Computed values

r²SCAN with spin–orbit coupling gives L10 NiPt [P4/mmm] a magnetocrystalline anisotropy constant of 3.22 MJ/m³, a MAE of 0.53 meV per magnetic atom and a μ₀H_K of 14 T.